Formula  System  Method  Remark  Franck–Condon relaxation energy in charge state +1 after a vertical transition from charge state 0 [eV]  HR factor, q = +1, starting at the q = 0 geometry  Energy of the effective phonon mode at charge +1, 1D configuration coordinate for the +1/0 transition [meV]  Franck–Condon relaxation energy in charge state 0 after a vertical transition from charge state +1 [eV]  HR factor, q = 0, starting at the q = +1 geometry  Energy of the effective phonon mode at charge 0, 1D configuration coordinate for the +1/0 transition [meV]
4H-silicon carbide  B–vacancy complex (B_{C}–V_{Si}), on the hexagonal site of C and the hexagonal site of Si, net spin 0 μB at charge +1 and 1 μB at charge 0  HISS  one charge is never the lowest (negative U); the same atoms are lower as another defect; the spin is unsure; it has rearranged away from the named sites; such values missed their lab check  0.62  14  39  0.59  13  41